With diffusion Monte Carlo on cohesion (with LDA's fixed nodes), we obtain for B6S (space group Pbcm) a cohesive energy E_coh from diffusion quantum Monte Carlo of 5.88 eV per atom. With DFT-r2SCAN, we obtain for SrZnTe₂ (space group No. 9) a calculated Eg of 1.51 eV.